Simulation summary

crystal & theory & remark & edge-diffusion jump rate per path along the base of the step at 25 °C [s⁻¹] & edge-diffusion jump rate per path along the base of the step at 100 °C [s⁻¹] & edge-diffusion jump rate per path along the base of the step at 250 °C [s⁻¹] & edge-diffusion jump rate per path along the base of the step at 400 °C [s⁻¹] \\
\hline
Ru monomer at a close-packed step on Ir(100) & transition-state theory on r2SCAN+rVV10 & this method missed its lab check on barriers; functionals disagree on its spin & 0.0010 & 1.5 & 6300 & 630000 \\